DFT results

| Crystal | Symmetry | Theory | Remark | Result |
|---|---|---|---|---|
| SrNdAgSe2S | Cmcm | r2SCAN+rVV10 shifted to the HSE06 gap | 4f levels left out | calculated onset above band gap 0.49 eV; onset of direct absorption at 10 per μm 3.23 eV; direct absorption at 589 nm 0.00 per μm; efficiency of an ideal solar cell 0.5 μm thick by direct absorption 8.5 % |
| YUS4 | C2/m | r2SCAN+rVV10 shifted to the HSE06 gap | - | calculated onset above band gap 0.58 eV; onset of direct absorption at 10 per μm 3.11 eV; direct absorption at 589 nm 0.00 per μm; efficiency of an ideal solar cell 0.5 μm thick by direct absorption 7.6 % |
| K2CdGeTe4 | I-42m | r2SCAN+rVV10 shifted to the HSE06 gap | - | calculated onset above band gap 0.74 eV; onset of direct absorption at 10 per μm 2.35 eV; direct absorption at 589 nm 2.6 per μm; efficiency of an ideal solar cell 0.5 μm thick by direct absorption 16.2 % |
| LaMg2MnN4 | Pmn21 | r2SCAN shifted to the HSE06 gap | - | calculated onset above band gap 0.09 eV; onset of direct absorption at 10 per μm 2.51 eV; direct absorption at 589 nm 0.00 per μm; efficiency of an ideal solar cell 0.5 μm thick by direct absorption 18.7 % |
| BaPrAlSe4 | P21/m | r2SCAN+rVV10 shifted to the HSE06 gap | 4f levels left out | calculated onset above band gap 1.08 eV; onset of direct absorption at 10 per μm 3.64 eV; direct absorption at 589 nm 0.00 per μm; efficiency of an ideal solar cell 0.5 μm thick by direct absorption 4.2 % |
| scandium sesquitelluride | Fdd2 | r2SCAN+rVV10 shifted to the HSE06 gap | - | calculated onset above band gap 0.02 eV; onset of direct absorption at 10 per μm 1.28 eV; direct absorption at 589 nm 20 per μm; efficiency of an ideal solar cell 0.5 μm thick by direct absorption 30.3 % |
| HfSe3 | Cmcm | r2SCAN+rVV10 shifted to the HSE06 gap | - | calculated onset above band gap 0.86 eV; onset of direct absorption at 10 per μm 2.17 eV; direct absorption at 589 nm 6.9 per μm; efficiency of an ideal solar cell 0.5 μm thick by direct absorption 12.6 % |
| CsNaPo | P4/nmm | r2SCAN shifted to the HSE06 gap + spin-orbit coupling | - | calculated onset above band gap 0.21 eV; onset of direct absorption at 10 per μm 2.79 eV; direct absorption at 589 nm 4.3 per μm; efficiency of an ideal solar cell 0.5 μm thick by direct absorption 25.2 % |
| MnV2O5 | Cmcm | r2SCAN+U shifted to the HSE06 gap | - | calculated onset above band gap 0.03 eV; onset of direct absorption at 10 per μm 2.44 eV; direct absorption at 589 nm 0.00 per μm; efficiency of an ideal solar cell 0.5 μm thick by direct absorption 19.6 % |
| Au2In2SeS3 | C2 | r2SCAN+rVV10 shifted to the HSE06 gap | - | calculated onset above band gap 0.16 eV; onset of direct absorption at 10 per μm 2.48 eV; direct absorption at 589 nm 5.1 per μm; efficiency of an ideal solar cell 0.5 μm thick by direct absorption 24.4 % |
| FeTiV4O12 | C2 | r2SCAN+U shifted to the HSE06 gap | - | calculated onset above band gap 0.16 eV; onset of direct absorption at 10 per μm 3.01 eV; direct absorption at 589 nm 3.5 per μm; efficiency of an ideal solar cell 0.5 μm thick by direct absorption 22.6 % |
| NASICON CuTi2(PO4)3 | - | r2SCAN shifted to the HSE06 gap | - | calculated onset above band gap 0.05 eV; onset of direct absorption at 10 per μm 2.37 eV; direct absorption at 589 nm 0.00 per μm; efficiency of an ideal solar cell 0.5 μm thick by direct absorption 17.9 % |
| RaPbSn | P3m1 | r2SCAN shifted to the HSE06 gap | - | calculated onset above band gap 0.10 eV; onset of direct absorption at 10 per μm 0.28 eV; direct absorption at 589 nm 53 per μm; efficiency of an ideal solar cell 0.5 μm thick by direct absorption 0.2 % |
| Tl2TbHoS4 | P2/m | r2SCAN+rVV10 shifted to the HSE06 gap | 4f levels left out | calculated onset above band gap 1.24 eV; onset of direct absorption at 10 per μm 3.73 eV; direct absorption at 589 nm 0.00 per μm; efficiency of an ideal solar cell 0.5 μm thick by direct absorption 1.5 % |
| Co3MnO8 | P63mc | r2SCAN+U shifted to the HSE06 gap | - | calculated onset above band gap 0.07 eV; onset of direct absorption at 10 per μm 2.87 eV; direct absorption at 589 nm 0.00 per μm; efficiency of an ideal solar cell 0.5 μm thick by direct absorption 11.8 % |
| MnGaBr2F | P4/mmm | r2SCAN+U shifted to the HSE06 gap | - | calculated onset above band gap 0.62 eV; onset of direct absorption at 10 per μm 4.04 eV; direct absorption at 589 nm 0.00 per μm; efficiency of an ideal solar cell 0.5 μm thick by direct absorption 2.4 % |
| ordered Na0.5Li1.5ThSe3 | C2/m | r2SCAN shifted to the HSE06 gap | - | calculated onset above band gap 0.67 eV; onset of direct absorption at 10 per μm 3.45 eV; direct absorption at 589 nm 0.00 per μm; efficiency of an ideal solar cell 0.5 μm thick by direct absorption 5.9 % |
| NaCd2AlSe4 | I-42m | r2SCAN+rVV10 shifted to the HSE06 gap | - | calculated onset above band gap 0.14 eV; onset of direct absorption at 10 per μm 3.50 eV; direct absorption at 589 nm 0.00 per μm; efficiency of an ideal solar cell 0.5 μm thick by direct absorption 12.6 % |
| Rb2Zn5As4 | Cmcm | r2SCAN shifted to the HSE06 gap | - | calculated onset above band gap 0.40 eV; onset of direct absorption at 10 per μm 1.93 eV; direct absorption at 589 nm 18 per μm; efficiency of an ideal solar cell 0.5 μm thick by direct absorption 21.2 % |
| lithium bismuthate | Pccn | r2SCAN shifted to the HSE06 gap | - | calculated onset above band gap 0.36 eV; onset of direct absorption at 10 per μm 2.78 eV; direct absorption at 589 nm 2.2 per μm; efficiency of an ideal solar cell 0.5 μm thick by direct absorption 21.0 % |
| CuCoPtS4 | Imma | r2SCAN shifted to the HSE06 gap | - | calculated onset above band gap 0.76 eV; onset of direct absorption at 10 per μm 2.04 eV; direct absorption at 589 nm 15 per μm; efficiency of an ideal solar cell 0.5 μm thick by direct absorption 13.2 % |
| C12H24Br8Fe3N24 | P-3 | r2SCAN+rVV10 shifted to the HSE06 gap | - | calculated onset above band gap 0.34 eV; onset of direct absorption at 10 per μm 3.87 eV; direct absorption at 589 nm 0.00 per μm; efficiency of an ideal solar cell 0.5 μm thick by direct absorption 2.5 % |
| Mn3Cr3V2O16 | P1 | r2SCAN+U shifted to the HSE06 gap | - | calculated onset above band gap 0.05 eV; onset of direct absorption at 10 per μm 2.13 eV; efficiency of an ideal solar cell 0.5 μm thick by direct absorption 22.3 % |
| Rb3Sc3HfSe8 | R-3m | r2SCAN+rVV10 shifted to the HSE06 gap | - | calculated onset above band gap 0.79 eV; onset of direct absorption at 10 per μm 2.85 eV; direct absorption at 589 nm 0.076 per μm; efficiency of an ideal solar cell 0.5 μm thick by direct absorption 10.9 % |